Calculated properties

formula; case; theory; remark; result
amorphous InZnO_x (In/Zn = 5/1); O atom (bonded to 3 In at 2.09 to 2.16 Å), defect-free, quenched sample 2; r²SCAN; "such values missed their lab check; a learned potential made the glass"; "¹⁷O quadrupole coupling constant (C_Q) -1.87 MHz; electric field gradient asymmetry parameter 0.84"
amorphous-phase InGaZnO4; "In atom (bonded to 5 O; 3.64 Å from the defect) at interstitial H (charge +1; as a hydroxyl; nearest metals Zn at 2.3 Å, In at 2.5 Å, In at 2.6 Å, Ga at 2.8 Å and Zn at 3.0 Å)"; LAK on r²SCAN geometries; "such values missed their lab check, which had only other elements; a learned potential made the glass"; quadrupole coupling constant C_Q of ¹¹⁵In 239 MHz